r2SCAN+rVV10 predicts that tetragonal P4mm BaTiO3 (001) grown on a SrO-terminated SrRuO3(001) bottom electrode and capped with an Ag(001) top electrode, in short circuit (17 cation planes thick, ending in TiO2, cubic perovskite SrRuO3 and fcc Ag strained to fit the film, abrupt single-domain model, polarized away from the top interface, reached by spontaneous reversal from the opposite polarity, planes counted from the interface that the polarization points away from) (remark: not checked against measurements) has an out-of-plane polar displacement of cations relative to anions in cation layer 13 of 0.15 Å, an out-of-plane polar displacement of cations relative to anions in cation layer 14 of 0.13 Å, an out-of-plane polar displacement of cations relative to anions in cation layer 15 of 0.15 Å, an out-of-plane polar displacement of cations relative to anions in cation layer 16 of 0.14 Å and an out-of-plane polar displacement of cations relative to anions in cation layer 17 of 0.11 Å.